First-principles data

HSE06 ΔSCF on r2SCAN+rVV10 geometries predicts that a surface In atom (bonded to 4 O, and to Cl of the adsorbate; 0.8 Å below the adsorbate-free surface's top heavy atom) beside the adsorbed product of the step HfCl4 → HfCl3* + Cl* on pristine bixbyite-type In2O3(111) (coverage 0.56 per nm²) (remark: its lab check passed, but had no case like this; its calibration, in a metal, may not carry over; the product may have lower forms) has a binding energy E_b of the indium 3d5/2 level with respect to the vacuum level of the surface without adsorbates (calibrated to one measured line) of 449.77 eV.
PBEsol ΔSCF on r2SCAN+rVV10 geometries predicts that a surface In atom (bonded to 4 O, and to F of the adsorbate; 1.2 Å below the adsorbate-free surface's top heavy atom) beside intact adsorbed SiF4 on bare amorphous InGaZnO4 (coverage 0.86 per nm²) (remark: its lab check passed, but had no case like this; one small patch, and a learned potential made the glass; its calibration, in a metal, may not carry over) has a binding energy E_b of the indium 3d5/2 level with respect to the vacuum level of the surface without adsorbates (calibrated to one measured line) of 450.71 eV.